Computed values

β-B2O3; MACE-MPA-0 (machine-learned potential); formation energy: -2.53 eV per atom; vs experiment: B2O3 (amorphous, vitreous): formation enthalpy -1252.2 kJ/mol, or -2.5956 eV/atom (298 K)
Nb2NiBi (P21/m), +0.5% biaxial strain in the (010) plane; r²SCAN+SOC; density of states within about 0.2 eV of the Fermi level: 0.826 states/eV per atom; energy relative to the unstrained cell: 0.362 meV/atom; mean in-plane stress, positive in tension: 0.507 GPa
PbSn2ZnTe4 (P4mm), at 4 GPa; DFT (r2SCAN); lattice constant a: 4.339 Å; lattice constant c: 12.20 Å; density: 7.378 g/cm³; mean distance to the nearest neighbour: 2.952 Å; shortest distance from Sn to its first shell of neighbours: 2.914 Å; longest distance from Sn to its first shell of neighbours: 3.282 Å
Cd2SnGeS6 (#146), lattice parameters set to Zn2SnGeS6 values; HSE06+D3(BJ); theoretical band gap: 1.44 eV
AlPGeS (#156); rSCAN; theoretical smallest direct gap: 2.273 eV
CaTiO3 (#99); DFT-LDA; electron effective mass: 0.60 electron masses
Mo2Nb2CN (#156); MACE-MPA-0 (machine-learned potential); formation energy: -0.39 eV per atom
FeGaO3 (P63/mmc); SCAN; largest spin moment on one atom: 4.177 μB; vs experiment: FeGaO3 (Pc2_1n, Pna21): ordered moment 4.5 μB (for Fe, Fe2 site)
In4AlP4Sb (#44), +1.5% equibiaxial strain in (001); LAK; volume: 27.6 Å³ per atom
B5P3As2 (C2); DFT (PBEsol) (remark: doubtful); electron effective mass: 0.30 electron masses
SrTa2O6 (C2/m), +1.5% biaxial strain in the (100) plane; hybrid DFT (HSE06); electron effective mass: 1.11 electron masses
UFe2Si2 (#139), (001) biaxial strain, ε∥ = +2.25%, ε⊥ = 0; PBEsol+SOC; theoretical band gap: 0.00 eV; vs experiment: unstrained UFe2Si2 (ThCr2Si2 type, I4/mmm): band gap 0 eV (a metal, no gap)
Ta2WN3 (#143), (0001) biaxial strain, ε∥ = -4.5%, ε⊥ = 0; DFT (r2SCAN); mean distance to the nearest neighbour: 2.006 Å; shortest distance from N to its first shell of neighbours: 1.945 Å; longest distance from N to its first shell of neighbours: 2.116 Å
Hf3PtSe8 (#1), -2% equibiaxial strain in (001); r²SCAN+D3(BJ); theoretical band gap: 0.41 eV
Nb8Ru (#139), uniaxially strained by -0.5% along [100]; DFT (PBEsol); density of states within about 0.2 eV of the Fermi level: 0.921 states/eV per atom; energy relative to the unstrained cell: 0.277 meV/atom; uniaxial stress, positive in tension: -1.083 GPa
double perovskite Ba2CdWO6; MACE-MPA-0 (machine-learned potential); shear modulus (Hill average): 48.86 GPa; Young's modulus (Hill average): 127.7 GPa; elastic constant C11: 178.0 GPa; elastic constant C12: 76.04 GPa; elastic constant C44: 47.48 GPa; Poisson's ratio (Hill average): 0.307
spinel Ni2GeO4; vdW-DF2; magnetic moment: 0.57 μB per atom
C9H5N (#2), 1.5 GPa; DSH (remark: doubtful: the k-mesh, or the interpolation on it, may be too coarse); theoretical band gap: 4.62 eV
SrO2 (Pnma), +1% biaxial strain in the (010) plane; DFT (PBEsol) (remark: doubtful: the k-points may have missed a band edge, or a crossing of bands); electron effective mass: 1.12 electron masses
Sr2Pt3LiSb4 (#115); hybrid DFT (HSE06); density of states within about 0.2 eV of the Fermi level: 0.300 states/eV per atom
Ga6AlPSb6 (#44), -3% equibiaxial strain in (001); r²SCAN+rVV10; electron effective mass: 0.27 electron masses
FeRhAu (#129); DFT (r2SCAN) (remark: doubtful: it relaxed to a cell whose proportions differ from the given one's by over 8%); density of states within about 0.2 eV of the Fermi level: 0.542 states/eV per atom; spin polarisation near the Fermi level: -43.93 %; largest spin moment on one atom: 3.302 μB
SrNiSi2 (Cmcm); SevenNet-l3i5 (machine-learned potential); bulk modulus: 80 GPa
HgSiSe (#156), 3 GPa; hybrid DFT (HSE06); density of states within about 0.2 eV of the Fermi level: 0.244 states/eV per atom; mean Fermi velocity: 10.09 10⁵ m/s